Computed values

- rutile polymorph of TiO2, (100) film strained 25% of the way to the lattice of SnO2, space group Pnn2, the ideal rutile cell's axes: GGA-PBEsol (remark: not checked against measurements; functionals disagree on how polar it is; the cell is polar, so this may be a frozen ferroelectric's response; undoped rutile TiO2 comes out much too soft) ionic polarization P_ion (nominal charges) 24.5 μC cm⁻²
- (La, F) co-doped rutile TiO2 with 1 La replacing Ti and 1 F replacing O in 8 formula units, space group P1, lowest-energy configuration sampled, fully relaxed at zero pressure, a ≤ b in the parent rutile frame: GGA-PBEsol (remark: not checked against measurements; the rutile cell is partly reconstructed; the cell is polar, so this may be a frozen ferroelectric's response; undoped rutile TiO2 comes out much too soft; includes local shifts around the defects) ionic polarization P_ion (nominal charges) 4.6 μC cm⁻²
- TiO2 in the rutile structure with Sc on 2 of the Ti sites and 1 O site left vacant in 12 formula units, stress-free Pm cell, most stable ordering found, in the frame of the ideal rutile cell with a ≤ b: GGA-PBEsol (remark: not checked against measurements; the rutile cell can't hold a distortion that may lower it; the cell is polar, so this may be a frozen ferroelectric's response; undoped rutile TiO2 comes out much too soft; includes local shifts around the defects) ionic polarization P_ion (nominal charges) 7.7 μC cm⁻²
- TiO2 in the rutile structure with Dy on 2 of the Ti sites and 1 O site left vacant in 16 formula units, space group P1, lowest-energy configuration sampled, fully relaxed at zero pressure, a ≤ b in the parent rutile frame: r²SCAN+rVV10 (remark: not checked against measurements; the rutile cell is partly reconstructed; the rutile cell can't hold a distortion that may lower it; the cell is polar, so this may be a frozen ferroelectric's response; undoped rutile TiO2 comes out much too soft; includes local shifts around the defects) ionic polarization P_ion (nominal charges) 11.8 μC cm⁻²
- perovskite SrTiO3 with 1 Hf for Ti in 4 formula units, (001) film at 0% biaxial strain, space group P1, pseudocubic axes a ≤ b: r²SCAN+rVV10 (remark: not checked against measurements; for one orientation of the dopants; the cell is polar, so this may be a frozen ferroelectric's response; omits the quantum motion that keeps real SrTiO3 non-polar; includes local shifts around the defects) ionic polarization P_ion (nominal charges) 12.2 μC cm⁻²
- rutile TiO2 with 2 B for Ti and 1 O vacancy in 12 formula units, lowest arrangement found, stress-free, space group P1, the ideal rutile cell's axes a ≤ b: r²SCAN+rVV10 (remark: not checked against measurements; the rutile cell is partly reconstructed; the rutile cell can't hold a distortion that may lower it; the cell is polar, so this may be a frozen ferroelectric's response; undoped rutile TiO2 comes out much too soft; includes local shifts around the defects) ionic polarization P_ion (nominal charges) 21.8 μC cm⁻²
- SrTiO3 perovskite with 1 Ca on Ti sites and 1 oxygen vacancy per 4 f.u., stress-free monoclinic Cm phase, most stable ordering found, pseudocubic frame with a ≤ b ≤ c: DFT-LDA (remark: not checked against measurements; the perovskite cell is partly reconstructed; an anion lies between two sites, so this means little; the cell is polar, so this may be a frozen ferroelectric's response; omits the quantum motion that keeps real SrTiO3 non-polar; includes local shifts around the defects) ionic polarization P_ion (nominal charges) 33.9 μC cm⁻²
- perovskite BaTiO3 with 2 Y for Ba and 1 Ba vacancy in 8 formula units, lowest arrangement found, stress-free, space group P4mm, pseudocubic axes a ≤ b ≤ c: DFT-LDA (remark: not checked against measurements; functionals give different forms of the perovskite cell; the cell is polar, so this may be a frozen ferroelectric's response; includes local shifts around the defects) ionic polarization P_ion (nominal charges) 46.8 μC cm⁻²
- perovskite SrTiO3 with 1 La for Sr and 1 Al for Ti in 4 formula units, lowest arrangement found, (111) film at 0% biaxial strain, space group P1, pseudocubic axes a ≤ b ≤ c: DFT-LDA (remark: not checked against measurements; functionals disagree on how polar it is; for one orientation of the dopants; the cell is polar, so this may be a frozen ferroelectric's response; omits the quantum motion that keeps real SrTiO3 non-polar; includes local shifts around the defects) ionic polarization P_ion (nominal charges) 1.5 μC cm⁻²
- rutile TiO2 supercell (8 formula units) with 1 Al and 1 Ta substituting for Ti atoms, coherent epitaxial (101) film on SnO2, most stable of the arrangements tested, P1 structure, in the ideal rutile frame: r²SCAN+rVV10 (remark: not checked against measurements; for one orientation of the dopants; the cell is polar, so this may be a frozen ferroelectric's response; undoped rutile TiO2 comes out much too soft; includes local shifts around the defects) ionic polarization P_ion (nominal charges) 5.4 μC cm⁻²
- rutile TiO2 with 1 Ti replaced by Zr in a supercell of 8 formula units, P1 film, (101) orientation, epitaxially clamped to MoO2, axes of the rutile aristotype: r²SCAN+rVV10 (remark: not checked against measurements; for one orientation of the dopants; the cell is polar, so this may be a frozen ferroelectric's response; undoped rutile TiO2 comes out much too soft; includes local shifts around the defects) ionic polarization P_ion (nominal charges) 8.7 μC cm⁻²
- rutile TiO2 supercell (16 formula units) with 1 Ba and 2 Ta substituting for Ti atoms, space group P1, lowest-energy configuration sampled, fully relaxed at zero pressure, a ≤ b in the parent rutile frame: GGA-PBEsol (remark: not checked against measurements; the rutile cell is partly reconstructed; the rutile cell can't hold a distortion that may lower it; the cell is polar, so this may be a frozen ferroelectric's response; undoped rutile TiO2 comes out much too soft; includes local shifts around the defects) ionic polarization P_ion (nominal charges) 28.5 μC cm⁻²